Calculated properties

At the r²SCAN+rVV10 level, the ligand transfer O* + SiF4 → O-SiF3* + F*, which hands F to a top In atom (originally bonded to 5 O) on bare bixbyite In2O3(111) (1.78 nm² cell) (remark: the ligand ends on another atom) shows a F-In distance in the product between the atoms that were meant to bond of 3.63 Å and a length of the new Si-O bond in the product of 1.61 Å.